## Bi<sub>2</sub>ZrO<sub>5</sub> [Pnma, #62]
r2SCANh results
calculated minimum direct energy gap: 2.49 eV
calculated band gap with SOC: 2.10 eV
calculated density: 9.21 g/cc
decomposition energy (negative if stable): 62 meV/atom

## Ti<sub>3</sub>VO<sub>8</sub> [C222, #21]
r2SCAN+U results
remark: the magnetic order is undecided
net spin moment: 0.08 μB per atom

## (132) Hf<sub>3</sub>MoZn<sub>2</sub> surface [Cmmm, #65]
r2SCAN meta-GGA results
vacuum work function: 4.27 eV

## boron subphosphide [R-3m, #166]
derived from a search for surface states (r2SCAN) results
remark: may differ on a face or cut of like energy
fraction of the bulk semilocal band gap retained at the surface: 54 %